DFT results

| Crystal | Symmetry | System | Method | Remark | Acceptor ionization energy (0/−) [eV] | Trap depth Ec − Et (0/−) [eV] |
|---|---|---|---|---|---|---|
| YBO2Se | Cmc21 | Mg_Y | DD-RSH-CAM | further charges may be stable | 1.03 | 3.28 |